First-principles data

Q: What does r²SCAN give for the (100) surface of YbNi2B2C in I4/mmm (5.2 Å film)?
A: The E_surf is 2.29 J m⁻².

Task: estimate the GGA-PBEsol result for Cd substituting for Cu in MnCo2CuN in P2/m (1 in 6).
Answer: substitutional energy -0.09 eV